Simulation summary

Compound & Space group & Method & Energy of mixing from Sc3Cu2Al and Sc3Cu2In in the P4/mmm structure [meV/atom] \\
\hline
Sc6Cu4AlIn & I4/mmm & GGA-PBEsol & 6.296 \\